wurtzite GaN (P63mc), Ca on Ga's site, charge +1, spin 1, about Cs symmetry, nucleus: Ga with 4 N at 1.94 to 1.95 Å, 4.68 Å from the atom with the most spin, mean of 2 alike | DFT-HSE06 (remark: the isotropic part lacks core polarization) | smallest-magnitude principal value of the ⁶⁹Ga hyperfine tensor -2.75 MHz | ⁶⁹Ga A-tensor eigenvalue of intermediate magnitude -7.41 MHz | principal value of A(⁶⁹Ga) with the greatest magnitude -7.55 MHz
(10-10) surface of AlN with one NH2 bonded to each outermost aluminum atom and one H to each outermost nitrogen atom, etch step *Al + *NH + HF(g) + HF(g) → *Al-F + *NH-H + HF(g) (HF splitting its H-F bond over Al and NH, with a second HF as the proton's relay), computational cell spanning 0.93 nm² in the surface plane | r²SCAN+rVV10 (remark: other bonds change too; the saddle covers only a later part of the step) | Al-F distance at the transition state (a bond that the reaction forms) 2.25 Å | F-H distance at the transition state (a bond that the reaction forms) 1.04 Å | N-H distance at the transition state (a bond that the reaction forms) 1.02 Å | F-H bond length at the saddle point, shorter of two broken bonds 1.28 Å | transition-state F-H bond length, longer of the two bonds broken 2.10 Å
InGaZnO4 in the R3m structure with 11.1% B occupancy of the Ga positions (dopant density 1.4×10²¹ cm⁻³), crystalline, separate Ga and Zn layers, periodic dopants (q = 0, site sym. m), undoped r2SCAN cell, w/o SOC | LAK on r²SCAN geometries (remark: not checked against measurements; another form is close in energy, and other methods may prefer it) | scattering potential of the dopant for conduction electrons (product of cell volume and r.m.s. matrix element, wave vector change 0.73 Å⁻¹, 1.51 eV from the band edge) 50 eV Å³
Mo(C6H6)(CO)3* dissociation into Mo(CO)3* and C6H6* on Mo(110) with 9.1 preadsorbed NH per nm², 1.75 nm² of surface per periodic cell | rev-vdW-DF2 (remark: this method missed its lab check on clean surfaces' barriers; the layer rearranges into a lower form than its reference; counts from the reactant's rearranged layer; the top may be too high, as its layer is in a higher form than the reactant's; only an estimate, as no saddle converged) | E_a from the adsorbed reactant 2.14 eV
ZB GaAs, Ga–Te complex (GaAs–TeAs), charge 0, spin 1/2, about Cs symmetry, nucleus: Ga with 4 Ga at 2.38 to 2.56 Å, part of the defect and with the most spin | DFT-HSE06 (remark: the isotropic part lacks core polarization) | ⁶⁹Ga isotropic hyperfine coupling -50.5 MHz | Ga-69 dipolar hyperfine constant A_dip (A∥ = A_iso + 2A_dip) 76.1 MHz
ligand-transfer intermediate in the gas-phase reaction TaH(CH3)2Cl2 + BH3 → TaH2(CH3)Cl2 + BH2CH3, 2S+1 = 1, both reactant-side and product-side bonds present | r²SCAN-D4//ωB97X-D3(BJ) (remark: not checked against measurements) | enthalpy change from the free reactants at 298 K -158.4 kJ/mol
Sn at the coincidence interface of Ir(111) with N-terminated TiN(111), one solute atom per 1.02 nm², matched at 16:13 surface cells, rotated by 13.9°, TiN strained by 0.8% and 0.8% | DFT-r2SCAN (remark: not checked against measurements; an idealized interface, with no sites tried inside the TiN) | minimum segregation energy over all sites, relative to a substitutional site in bulk Ir (negative if bound) -1.42 eV
amorphous In-Ga-O with In:Ga = 2:1, O atom (bonded to 3 In; 3.86 Å from the defect) at an O vacancy with one H 4.1 Å away (charge -1; as H on metal; the missing O was bonded to 1 In and 2 Ga; the metals nearest to the vacant site are In at 1.6 Å, In at 1.6 Å, In at 2.9 Å, In at 3.2 Å and Ga at 3.5 Å) | LAK on r²SCAN geometries (remark: such values missed their lab check; a learned potential made the glass; metals trap two of the electrons, and in HSE06 such forms are almost never as stable as charge +1) | ¹⁷O QCC (C_Q) 5.60 MHz
gaseous BMe2(SiMe3), name: dimethyl(trimethylsilyl)borane | G0W0@ωB97X-D3(BJ)//ωB97X-D3(BJ) | BE of occupied level 7 (levels counted from the highest, degeneracies grouped) 14.7 eV | BE of occupied level 8 (levels counted from the highest, degeneracies grouped) 14.8 eV | BE of occupied level 9 (levels counted from the highest, degeneracies grouped) 16.2 eV
an O vacancy with added H near the interface of amorphous HfO2 on amorphous SiO2, 5.5 Å into the amorphous SiO2 from interface 1 | HISS (remark: one site in one model; the passivant doesn't stay bonded at the defect; not checked against measurements) | energy released on binding a free H atom, with the defect in charge state +2 both before and after 0.94 eV | energy gain on capture of a free H atom (positive if bound), Fermi level at the a-HfO2 valence band maximum 3.75 eV
CH3OH* dissociation to CH2OH* + H* on PF3/Ru(0001) with 2.9 PF3 species/nm², 1.02 nm² of surface per periodic cell | r²SCAN+rVV10//rev-vdW-DF2 (remark: not checked against measurements) | reaction energy E_rxn, non-interacting separate adsorbates -0.21 eV
reaction WOCl4(g) + Si2Cl6(g) → WO(SiCl3)Cl3(g) + SiCl4(g) | ωB97X-D3(BJ) | change in entropy from reactants to products at 298 K and 1 bar -1.3 J/(mol K) | reaction zero-point energy change ΔE_ZPE 0.5 kJ/mol